{"formula": "W", "sg": "Im-3m", "case": "periodically ordered alloy containing 1 Mo_W per 16 W lattice sites, neutral W15Mo supercell, space group Pm-3m, uniaxial tension along [100], transverse stresses relaxed", "xc": "r2SCAN", "remark": "not checked against measurements; earlier instabilities weren't tested", "tensile σ_ideal (first true-stress peak) [GPa]": 32.3, "ε_eng at peak tensile stress [%]": 15}
{"formula": "Ti2AlC", "sg": "P6_3/mmc", "case": "MAX phase, [2-1-10] uniaxial tension, transverse stresses relaxed", "xc": "r2SCAN", "remark": "this method missed its lab check", "tensile σ_ideal (first true-stress peak) [GPa]": 33.6, "theoretical strength as a fraction of the modulus of elasticity E": 0.111}
{"formula": "Pt2Si", "sg": "I4/mmm", "case": "tensile axis ∥ [001], all other σij = 0", "xc": "PBEsol", "remark": "the same calculation in r2SCAN missed its lab check; in r2SCAN an instability sets in before the peak", "tensile σ_ideal (first true-stress peak) [GPa]": 34.4}
{"formula": "Ni3Si", "sg": "Pm-3m", "case": "L1_2 phase, under uniaxial tensile stress along [100]", "xc": "PBEsol", "remark": "the same calculation in r2SCAN missed its lab check; in r2SCAN an instability sets in before the peak", "tensile σ_ideal (first true-stress peak) [GPa]": 43.2}